bare amorphous InGaZnO4, C atom (bonded to 4 C) of intact adsorbed dicobalt hexacarbonyl tert-butylacetylene, coverage 0.86 per nm² by HSE06 ΔSCF on r²SCAN+rVV10 geometries (remark: its lab check passed, but had no case like this; one small patch, and a learned potential made the glass) → carbon 1s ionisation energy referred to the adsorbate-free surface's vacuum level after calibration against a single measured line 290.99 eV
amorphous SiO2 with 4.1 Si-CH3 per nm², C atom (in C5H8O2; bonded to H and 2 C, and to C of the surface) of reacted acetylacetone (enol) (turned into C6H11O2 (with CH3 from the slab, on Si)), coverage 0.69 per nm² by r²SCAN ΔSCF on r²SCAN+rVV10 geometries (remark: its lab check passed, but had no case like this; one small patch, and a learned potential made the glass; other products may be lower) → carbon 1s ionisation energy referred to the adsorbate-free surface's vacuum level after calibration against a single measured line 289.57 eV
bare TiN(100), C atom (bonded to 2 H, O and C) of intact adsorbed EtOH, coverage 0.86 per nm² by PBEsol ΔSCF on r²SCAN+rVV10 geometries (remark: its lab check passed, but had no case like this; the hole is probably overscreened in this small cell) → Fermi-referenced C 1s XPS binding energy calibrated to a single measured peak 287.73 eV
Ru(0001)-(2×2) with 0.25 ML of O in hcp sites, C atom (bonded to 3 H and C) of intact adsorbed RuCpEt(CO)2, coverage 0.99 per nm² by RPBE ΔSCF on r²SCAN+rVV10 geometries (remark: its lab check passed, but had no case like this; at best metastable, as a reacted form is lower; the hole is probably overscreened in this small cell) → Fermi-referenced C 1s XPS binding energy calibrated to a single measured peak 284.70 eV
bare, unpassivated NiSi(010) (space group No. 62, Pnma setting, b shortest), C atom (bonded to 3 H and N; one of 3 alike) of intact adsorbed AlH3(NMe3), coverage 0.89 per nm² by r²SCAN ΔSCF on r²SCAN+rVV10 geometries (remark: its lab check passed, but had no case like this; the thin slab distorts; the surface is metastable, as it has a lower form; at best metastable, as a reacted form is lower; the hole is probably overscreened in this small cell) → Fermi-referenced C 1s XPS binding energy calibrated to a single measured peak 287.58 eV
hydrogen-passivated Si(100)-2×1 surface with a single H on every dimer atom, C atom (in C5H6F3O2; bonded to 3 H and C) of reacted trifluoroacetylacetone (enol) (turned into C5H6F3O2 (with H from the slab, on Si)), coverage 0.85 per nm² by r²SCAN ΔSCF on r²SCAN+rVV10 geometries (remark: its lab check passed, but had no case like this; other products may be lower) → carbon 1s ionisation energy referred to the adsorbate-free surface's vacuum level after calibration against a single measured line 289.97 eV
bare (0001) β-Si3N4, C atom (bonded to 3 H and C) of intact adsorbed acetic acid, coverage 0.67 per nm² by HSE06 ΔSCF on r²SCAN+rVV10 geometries (remark: its lab check passed, but had no case like this; the surface is metastable, as it has a lower form; at best metastable, as a reacted form is lower) → carbon 1s ionisation energy referred to the adsorbate-free surface's vacuum level after calibration against a single measured line 290.43 eV
Ir(111)-(2×2)-O (θ = 1/4, fcc sites), C atom (bonded to 3 H and C) of intact adsorbed BuSH, coverage 0.98 per nm² by RPBE ΔSCF on r²SCAN+rVV10 geometries (remark: its lab check passed, but had no case like this) → Fermi-referenced C 1s XPS binding energy calibrated to a single measured peak 284.22 eV
OH-terminated amorphous Ta2O5 (4.7 OH nm⁻²), C atom (in C6H18N3Ti; bonded to 3 H and N; one of 6 alike) of the adsorbed product of the step O-H* + Ti(NMe2)4 → O-Ti(NMe2)3* + HNMe2, coverage 0.79 per nm² by HSE06 ΔSCF on r²SCAN+rVV10 geometries (remark: its lab check passed, but had no case like this; one small patch, and a learned potential made the glass; the surface is metastable, as it has a lower form; the product may have lower forms) → carbon 1s ionisation energy referred to the adsorbate-free surface's vacuum level after calibration against a single measured line 290.05 eV
surface-hydroxylated (0001) α-Al2O3 (areal density of bridging OH = 15.3 nm⁻²), C atom (bonded to 3 H and Al; one of 2 alike) of intact adsorbed AlHMe2, coverage 0.73 per nm² by PBEsol ΔSCF on r²SCAN+rVV10 geometries (remark: its lab check passed, but had no case like this) → carbon 1s ionisation energy referred to the adsorbate-free surface's vacuum level after calibration against a single measured line 287.71 eV
hydroxylated monoclinic ZrO2(-111) surface (4.5 bridging OH/nm²), C atom (in C2H5S; bonded to 2 H, C and S) of reacted EtSH (split into C2H5S (on Zr) and H (on O)), coverage 0.75 per nm² by PBEsol ΔSCF on r²SCAN+rVV10 geometries (remark: its lab check passed, but had no case like this; other products may be lower) → carbon 1s ionisation energy referred to the adsorbate-free surface's vacuum level after calibration against a single measured line 289.63 eV
gaseous phenol, C atom (bonded to O and 2 C), isolated molecule by HSE06 ΔSCF on r²SCAN+rVV10 geometries → vacuum-referenced C 1s core-level binding energy calibrated against one experimental peak 292.13 eV, C 1s XPS peak shift in binding energy, referenced to C with 4 bonded H neighbours in CH4 vapour 1.29 eV
Si0.5Ge0.5(100)(2×1) surface with one hydrogen atom bonded to each end of every dimer, C atom (in CH3; bonded to 3 H, and to Si of the surface) of reacted CH2 (turned into CH3 (with H from the slab, on Si)), coverage 0.82 per nm² by HSE06 ΔSCF on r²SCAN+rVV10 geometries (remark: one random arrangement of the alloy; other products may be lower) → carbon 1s ionisation energy referred to the adsorbate-free surface's vacuum level after calibration against a single measured line 288.76 eV
pristine RuAl(110), C atom (bonded to 2 F and C, and to Ru of the surface; one of 2 alike) of intact adsorbed hexafluorobutadiene, coverage 1.00 per nm² by r²SCAN ΔSCF on r²SCAN+rVV10 geometries (remark: its lab check passed, but had no case like this; at best metastable, as a reacted form is lower) → Fermi-referenced C 1s XPS binding energy calibrated to a single measured peak 287.68 eV
gaseous N,N'-diisopropylacetamidine (HiPr-amd), C atom (bonded to 3 H and C; C-C 1.53 Å; one of 2 alike), isolated molecule by PBEsol ΔSCF on r²SCAN+rVV10 geometries → vacuum-referenced C 1s core-level binding energy calibrated against one experimental peak 290.12 eV, C 1s XPS peak shift in binding energy, referenced to C with 4 bonded H neighbours in CH4 vapour -0.72 eV
pristine AlN(10-10), C atom (in CH3; bonded to 3 H, and to Al of the surface) of reacted SiMe3(NMe2) (split into C4H12NSi (on Al and N) and CH3 (on Al)), coverage 1.08 per nm² by r²SCAN ΔSCF on r²SCAN+rVV10 geometries (remark: its lab check passed, but had no case like this; other products may be lower) → carbon 1s ionisation energy referred to the adsorbate-free surface's vacuum level after calibration against a single measured line 288.02 eV
bare Mo(110), C atom (in C2H6N; bonded to 3 H and N; one of 2 alike) of the adsorbed product of the step SiMe3(NMe2) → SiMe3* + NMe2*, coverage 0.89 per nm² by r²SCAN ΔSCF on r²SCAN+rVV10 geometries (remark: its lab check passed, but had no case like this; the product may have lower forms) → Fermi-referenced C 1s XPS binding energy calibrated to a single measured peak 285.39 eV
clean W(110), C atom (in C5H15N2Si; bonded to 3 H and N; one of 4 alike) of reacted SiMe2(NMe2)2 (split into C5H15N2Si (on W) and CH3 (on W)), coverage 0.88 per nm² by r²SCAN ΔSCF on r²SCAN+rVV10 geometries (remark: its lab check passed, but had no case like this; other products may be lower; the hole is probably overscreened in this small cell; a charge-transfer final state, so the main line may lie higher) → Fermi-referenced C 1s XPS binding energy calibrated to a single measured peak 286.08 eV
bare wurtzite ZnO(10-10), C atom (in C4H12HfN2; bonded to 3 H and N; C-N 1.47 Å; one of 3 alike) of the adsorbed product of the step Hf(NMe2)3* → Hf(NMe2)2* + NMe2* (earlier: Hf(NMe2)4 dissociates at its bond to NMe2), coverage 0.75 per nm² by PBEsol ΔSCF on r²SCAN+rVV10 geometries (remark: its lab check passed, but had no case like this; the product may have lower forms) → carbon 1s ionisation energy referred to the adsorbate-free surface's vacuum level after calibration against a single measured line 290.61 eV
clean Rh(111), C atom (in C2H5Ga; bonded to 3 H and C) of reacted GaEt3 (split into C2H5Ga (on Rh) and 2 × C2H5 (on Rh)), coverage 1.01 per nm² by RPBE ΔSCF on r²SCAN+rVV10 geometries (remark: its lab check passed, but had no case like this; other products may be lower; the hole is probably overscreened in this small cell; a charge-transfer final state, so the main line may lie higher) → Fermi-referenced C 1s XPS binding energy calibrated to a single measured peak 284.89 eV
pristine GaN(10-10), C atom (in C2H5O; bonded to 2 H, O and C) of reacted EtOH (split into C2H5O (on Ga) and H (on N)), coverage 1.01 per nm² by HSE06 ΔSCF on r²SCAN+rVV10 geometries (remark: its lab check passed, but had no case like this; other products may be lower) → carbon 1s ionisation energy referred to the adsorbate-free surface's vacuum level after calibration against a single measured line 290.53 eV
hydroxylated m-HfO2(-111) with terminal and bridging OH coverages of 2.3 and 2.3 nm⁻², C atom (bonded to 3 H and C; one of 2 alike) of intact adsorbed iPrOH, coverage 0.76 per nm² by PBEsol ΔSCF on r²SCAN+rVV10 geometries (remark: its lab check passed, but had no case like this) → carbon 1s ionisation energy referred to the adsorbate-free surface's vacuum level after calibration against a single measured line 290.16 eV
gaseous triisopropylaluminium (Al(iPr)3), C atom (bonded to H, 2 C and Al; one of 3 alike), isolated molecule by RPBE ΔSCF on r²SCAN+rVV10 geometries (remark: its lab check passed, but lacked some of these elements) → vacuum-referenced C 1s core-level binding energy calibrated against one experimental peak 289.29 eV, C 1s XPS peak shift in binding energy, referenced to C with 4 bonded H neighbours in CH4 vapour -1.55 eV